First-principles data

We ran r²SCAN on Nb5MnRh4 [P4/mmm] and found that its volume is 15.4 Å³ per atom.
When HCl [Pnma] (at 1.5 GPa) is calculated with HSE, the calculated VBM–CBM gap is 7.33 eV.
We ran r²SCAN on Sn2Pb2SSe3 [P3m1] (at 3 GPa) and found that its reciprocal of the direction-averaged inverse hole effective mass is 0.188 m₀.
We ran GGA-PBEsol on Ti3C2N [Immm] (at 6 GPa) and found that its N(E) within ~0.2 eV of EF is 0.256 states/eV per atom.